| Crystal | Symmetry | Method | K_0 [GPa] |
|---|---|---|---|
| NbW2C2N | Amm2 | PET-OMat-S (machine-learned potential) | 355 |
| Ga2Pt2ScMg | P-3m1 | PET-MAD-S 1.6 (machine-learned potential) | 112 |
| HgZn3SSeTe2 | Cm | Stillinger-Weber (force field) | 68 |
| Al3AuP4 | P3m1 | PET-OMat-S (machine-learned potential) | 81 |
| ZrBi2SrO6 | R-3 | GGA-PBEsol | 76 |
| Mo2IrNiCu2Al2 | P-4m2 | GGA-PBEsol | 212 |
| CdCu2SiSTe2Se | Cm | GGA-PBEsol | 64 |
| Au2Nb | Immm | PET-MAD-S 1.6 (machine-learned potential) | 178 |
| ZnBa2NAs | P21/m | PET-OMat-S (machine-learned potential) | 42 |
| AgTl2AsTe2 | I-4m2 | GGA-PBEsol | 42 |
| SnAg2BaS2Se2 | C2 | PET-OMat-S+D3(BJ) (machine-learned potential) | 38 |
| Cu2LaP2 | I4/mmm | GGA-PBEsol | 111 |
| GaIn2AlPSb3 | Pm | GGA-PBEsol | 50 |
| AuAgNa2F8 | Fmmm | PET-MAD-S 1.6 (machine-learned potential) | 41 |
| Mo7Ta | Im-3m | GGA-PBEsol | 273 |
| Cu2RhMg3 | P4/mmm | GGA-PBEsol | 89 |